{"formula": "Ti6GeSi2", "sg": "P31m", "xc": "DFT (LDA)", "density of states within about 0.4 eV of the Fermi level [states/eV per atom]": 0.754}
{"formula": "SrRuIrSi2", "sg": "I-4m2", "case": "substitutional molybdenum on the ruthenium site, 1 in 5", "xc": "DFT (r2SCAN)", "density of states within about 0.4 eV of the Fermi level [states/eV per atom]": 0.405}
{"formula": "Sr2MgIr3Sb4", "sg": "P-4m2", "xc": "DFT-PBEsol", "density of states within about 0.4 eV of the Fermi level [states/eV per atom]": 0.515}
{"formula": "Ta3In", "sg": "P4/mmm", "xc": "DFT (r2SCAN)", "density of states within about 0.4 eV of the Fermi level [states/eV per atom]": 0.538, "shear modulus (Hill average) [GPa]": 82.40, "Young's modulus (Hill average) [GPa]": 212.6, "elastic constant C11 [GPa]": 257.3, "elastic constant C12 [GPa]": 145.2, "elastic constant C13 [GPa]": 122.2}
{"formula": "Y8P3Te4Se", "sg": "R-3m", "xc": "hybrid DFT (HSE06)", "density of states within about 0.4 eV of the Fermi level [states/eV per atom]": 0.310}
{"formula": "Fe2Co3Ni4", "sg": "C2/m", "case": "substitutional palladium on the nickel site (next to 5 Co, 2 Fe and 5 Ni), 1 in 16", "xc": "HISS", "density of states within about 0.4 eV of the Fermi level [states/eV per atom]": 0.243, "spin polarisation near the Fermi level [%]": -27.06, "net spin moment of the cell [μB]": 59.74, "largest spin moment on one atom [μB]": 3.365}
{"formula": "Hf3Rh2In3", "sg": "P-62m", "xc": "OFR2", "density of states within about 0.4 eV of the Fermi level [states/eV per atom]": 0.449}
{"formula": "La3YSi4", "sg": "Amm2", "xc": "DFT (r2SCAN)", "density of states within about 0.4 eV of the Fermi level [states/eV per atom]": 0.652, "shear modulus (Hill average) [GPa]": 50.91, "Young's modulus (Hill average) [GPa]": 123.7, "energy of mixing from LaSi and YSi in the Cmcm structure [meV/atom]": 9.751, "Poisson's ratio (Hill average)": 0.215, "longitudinal speed of sound in a polycrystal [km/s]": 5.220}
{"formula": "CaLaPd2P2", "sg": "C2/m", "xc": "MS-B86bl", "density of states within about 0.4 eV of the Fermi level [states/eV per atom]": 0.265}
{"formula": "Ir5In2Sn5", "sg": "I4mm", "case": "substitutional germanium on the indium site, 1 in 6", "xc": "DFT (r2SCAN)", "remark": "doubtful: the average over energy may be far from the value at the Fermi level itself, and can even change the other way", "density of states within about 0.4 eV of the Fermi level [states/eV per atom]": 0.380}
{"formula": "CrTiCN", "sg": "P-1", "case": "neutral carbon on the nitrogen site, 32-atom cell", "xc": "DFT (r2SCAN)", "remark": "doubtful: the result may owe much to the strain of another method's geometry", "density of states within about 0.4 eV of the Fermi level [states/eV per atom]": 0.256, "spin polarisation near the Fermi level [%]": -5.00, "net spin moment of the cell [μB]": 0.303}
{"formula": "Ti4VAl2C3", "sg": "R3m", "xc": "hybrid DFT (HSE06)", "density of states within about 0.4 eV of the Fermi level [states/eV per atom]": 0.301}
{"formula": "In3GaNAs3", "sg": "P1", "case": "Pb substituting for Ga, 1 in 4", "xc": "hybrid DFT (HSE06)", "density of states within about 0.4 eV of the Fermi level [states/eV per atom]": 0.087}
{"formula": "Al4Hf2ZrC6", "sg": "R3m", "case": "substitutional tin on the aluminum site (site 3 of 4), 1 in 16", "xc": "HSE03", "density of states within about 0.4 eV of the Fermi level [states/eV per atom]": 0.085}
{"formula": "LaRuSn", "sg": "C2/m", "case": "neutral ruthenium vacancy, 36-atom cell", "xc": "hybrid DFT (HSE06)", "density of states within about 0.4 eV of the Fermi level [states/eV per atom]": 0.354}
{"formula": "MgRuIrSn", "sg": "F-43m", "case": "neutral ruthenium vacancy, 32-atom cell", "xc": "DFT (r2SCAN)", "density of states within about 0.4 eV of the Fermi level [states/eV per atom]": 0.445}
{"formula": "TaRuCoZn", "sg": "F-43m", "case": "neutral tantalum on the cobalt site, 32-atom cell", "xc": "DFT (r2SCAN)", "density of states within about 0.4 eV of the Fermi level [states/eV per atom]": 0.388}
{"formula": "Nb4AlC3", "sg": "P63/mmc", "case": "substitutional tin on the aluminum site, 12.5% Sn", "xc": "rev-vdW-DF2", "density of states within about 0.4 eV of the Fermi level [states/eV per atom]": 0.320}
{"formula": "PtAg3", "sg": "Pm-3m", "case": "substitutional copper on the platinum site, 1 in 8", "xc": "v2-sregTM", "density of states within about 0.4 eV of the Fermi level [states/eV per atom]": 0.285}
{"formula": "La2Y2Sn2O", "sg": "I4/mmm", "xc": "MS0", "density of states within about 0.4 eV of the Fermi level [states/eV per atom]": 0.759}
{"formula": "Sc2SbSe", "sg": "Pnma", "xc": "DFT (LDA)", "density of states within about 0.4 eV of the Fermi level [states/eV per atom]": 0.516}
{"formula": "Zr3Nb3C2N4", "sg": "P4mm", "case": "substitutional tantalum on the niobium site (site 1 of 3), 1 in 12", "xc": "DFT-PBEsol", "density of states within about 0.4 eV of the Fermi level [states/eV per atom]": 0.348}
{"formula": "Y2Pt5Si2", "sg": "P4/mmm", "case": "neutral yttrium vacancy (12-fold site), 36-atom cell", "xc": "r2SCAN-L", "density of states within about 0.4 eV of the Fermi level [states/eV per atom]": 0.424}
{"formula": "Heusler Co2MnGa", "sg": "Fm-3m", "xc": "r2SCAN+rVV10", "density of states within about 0.4 eV of the Fermi level [states/eV per atom]": 0.759, "spin polarisation near the Fermi level [%]": 14.33, "largest spin moment on one atom [μB]": 2.970, "observed": "ordered moment 3 μB (L21, for Mn)"}